Simulation summary

cerium dodecaboride(211) slab in Fm-3m, No. 225 by r²SCAN → surface energy 2.84 J/m²
Cd2SeO5 in C2/c by r²SCAN → density 6.80 g/cm³, energy above competing phases 106 meV/atom, cohesive energy 3.29 eV/atom